formula  space group  theory  heat of formation [eV atom⁻¹]
GaCo2F7  #194  r2SCAN+U  -2.35
Sc3WN5  R-3m  DFT-r2SCAN  -1.58
Sn2Sc4Fe4Cu8O21  #1  r2SCAN+U  -1.91
Ca4Pd3RhF16  P-1  DFT-HSE06  -2.73